Crystal, Space group, Functional, μ_0M_s [T]
CsAgMnCl6, P312, r2SCAN+U+rVV10, 0.12